Compound	Symmetry	System	Theory	Remark	Result	lab value
HfZrO4	P4/mmm, tetragonal	-	SevenNet-0 (machine-learned potential)	-	volume 11.1 Å³ per atom	-
HfSnO4	Cmmm, orthorhombic	-	WC	-	theoretical smallest direct gap 2.054 eV	-
HgSn4S5	I4/mmm, tetragonal	-	DFT (r2SCAN)	-	density of states within about 0.2 eV of the Fermi level 0.201 states/eV per atom	-
B3Sb2As	Imm2, orthorhombic	-1.5% biaxial strain in the (001) plane	DFT (LDA)	-	volume 15.6 Å³ per atom	-
HgCdSe2	P3m1, trigonal	-	DFT-PBE	-	volume 30.4 Å³ per atom	-
C15 ScCo2	-	-	DFT-PBEsol	-	density 6.956 g/cm³; mean distance to the nearest neighbour 2.533 Å; lattice constant a 6.775 Å; mean distance from the Co site to its 6 nearest neighbours 2.395 Å	a = 6.928 Å (MgCu2 type)
CaHfPt10	P6/mmm, hexagonal	-	vdW-DF2	doubtful: it includes the strain energy of another functional's geometry	energy of formation -0.29 eV per atom	-
LuCoGe3	Cmmm, orthorhombic	-	DFT-PBE	-	net moment 0.00 μB per atom	-
delafossite CuAlO2	R-3m, rhombohedral	-	revPBE	-	theoretical band gap 1.79 eV	-
NbW2MoSe8	P-6m2, hexagonal	on the lattice of NbW2MoS8	rVV10	-	density of states within about 0.4 eV of the Fermi level 0.236 states/eV per atom	-
Ga4N2PAs	I-42m	+3% biaxial strain in the (110) plane	DFT (r2SCAN)	-	volume 16.7 Å³ per atom	-
RuCoPtAg	Pmmm, orthorhombic	at 4.5 GPa	MACE-MPA-0 (machine-learned potential)	-	volume 14.2 Å³ per atom	-
Ti2HfCN2	Immm, orthorhombic	-	BLYP	doubtful: it includes the strain energy of another functional's geometry	energy relative to the Imm2 order 4.207 meV/atom	-
Ti2InC MAX phase	-	at 6 GPa	DFT-PBEsol	-	volume 14.1 Å³ per atom	-
CdMnSeTe	Cm, monoclinic	-0.75% uniaxial strain along [100]	DFT-PBEsol	-	largest spin moment on one atom 3.940 μB; energy relative to the unstrained cell 0.171 meV/atom; uniaxial stress, positive in tension -0.255 GPa	-
wurtzite SiGe	P6_3mc, hexagonal	+3% biaxial strain in the (0001) plane	DFT (r2SCAN)	-	theoretical smallest direct gap 0.216 eV	-
Ge2Al2Te5	P-3m1	+1.2% biaxial strain in the (0001) plane	DFT (LDA)	-	theoretical band gap 0.00 eV	-
ReO3-type WO3	-	-	DFT (r2SCAN)	-	lowest optical phonon at the zone centre (negative if imaginary) -324.7 cm⁻¹	-
HfZrN2F2	P-4m2	+3% uniaxial strain along [110]	PET-MAD-S 1.6 (machine-learned potential)	-	energy relative to the unstrained cell 12.81 meV/atom; uniaxial stress, positive in tension 11.99 GPa	-
TiCoPt2Al2	Amm2, orthorhombic	-	DFT-PBE	-	density of states within about 0.2 eV of the Fermi level 0.745 states/eV per atom; spin polarisation near the Fermi level 4.50 %; largest spin moment on one atom 0.124 μB	-
W2SSe3	P-6m2, hexagonal	P-6m2 order with 20% unlike pairs	PET-OMat-S+D3(BJ) (machine-learned potential)	-	energy relative to the P3m1 order 0.229 meV/atom	-
Cr2Fe2C	P4/mmm	+2% uniaxial strain along [001]	DFT-PBE	doubtful	lattice constant a 3.671 Å; lattice constant c 3.912 Å; density 7.172 g/cm³; mean distance to the nearest neighbour 2.012 Å; shortest distance from Cr to its first shell of neighbours 1.956 Å; longest distance from Cr to its first shell of neighbours 2.682 Å	-
GaAlNAs	Pmm2, orthorhombic	-	DFT (r2SCAN)	-	energy of formation -0.47 eV per atom	-
Ba2YCu3O8	P4/mmm, tetragonal	-	DFT (r2SCAN)	-	lattice constant a 3.886 Å; lattice constant c 11.43 Å; density 6.563 g/cm³; mean distance to the nearest neighbour 2.106 Å; shortest distance from Cu to its first shell of neighbours 1.943 Å; longest distance from Cu to its first shell of neighbours 1.999 Å	-